a-SiO$_2$ with CH$_3$ bonded to surface Si at 4.1 groups/nm², C atom (in C4F5; bonded to F and 2 C) of reacted hexafluorobutadiene (split into C5H3F5 (with CH3 from the slab, with no bond to the surface) and F (on Si)), θ = 0.69 nm⁻² by PBEsol ΔSCF on r2SCAN+rVV10 geometries (remark: not checked against measurements; one small patch, and a learned potential made the glass; other products may be lower) => core-level C 1s binding-energy shift (relative to C bonded to 2 C and F in gaseous C4F6) -0.51 eV